Formula  Symmetry  Case  Method  Remark  Phononic thermal conductivity kph at 200 K [W/m·K]  Phononic thermal conductivity kph at 400 K [W/m·K]  Phononic thermal conductivity kph at 600 K [W/m·K]
diamond cubic silicon  Fd-3m  Al_i defect, net charge +2, 1 unpaired e⁻, 1E20 defects/cc, free-carrier scattering omitted  PBEsol (partly with r2SCAN force constants) + T-matrix and Boltzmann transport  the same calculation in r2SCAN missed its lab check on dopants that give free carriers; leaves out scattering by the defect's spin or reorientation  149  67.8  44.6